Calculated properties

When Ga$_2$HgSi$_6$Se$_2$ [P-3m1] is calculated with TASK, the computed difference between the minimum direct gap and the fundamental gap with the TASK functional is 0.53 eV.

We ran TASK on CdP2 [Pna21] and found that its computed difference between the minimum direct gap and the fundamental gap with the TASK functional is 0.26 eV.

We ran TASK on Mg$_7$NaK$_6$H$_8$F$_{13}$ [P4mm] and found that its computed difference between the minimum direct gap and the fundamental gap with the TASK functional is 0.79 eV.

When HfNbWO6(AsO4) [P2] is calculated with TASK, the computed difference between the minimum direct gap and the fundamental gap with the TASK functional is 0.02 eV.

We ran TASK on Mg6PN3 [Ia-3] and found that its computed difference between the minimum direct gap and the fundamental gap with the TASK functional is 0.04 eV.

We ran TASK on Ga$_2$AgAsS$_2$ [P-4m2] and found that its computed difference between the minimum direct gap and the fundamental gap with the TASK functional is 0.00 eV.

When IrGaSe$_3$ [P-3m1] is calculated with TASK, the computed difference between the minimum direct gap and the fundamental gap with the TASK functional is 0.43 eV.

When SnGeO3 [R-3] is calculated with TASK, the computed difference between the minimum direct gap and the fundamental gap with the TASK functional is 0.48 eV.

We ran TASK on In4SeS3 [Pmn21] and found that its computed difference between the minimum direct gap and the fundamental gap with the TASK functional is 0.22 eV.

We ran TASK on ZnBe$_5$As$_2$Se$_3$ [Imm2] and found that its computed difference between the minimum direct gap and the fundamental gap with the TASK functional is 0.22 eV.

We ran TASK on Cs2Sn2O3 [R-3m] and found that its computed difference between the minimum direct gap and the fundamental gap with the TASK functional is 0.00 eV.

We ran TASK on Sn$_2$Rb$_2$O$_3$ [I2$_1$3] and found that its computed difference between the minimum direct gap and the fundamental gap with the TASK functional is 0.02 eV.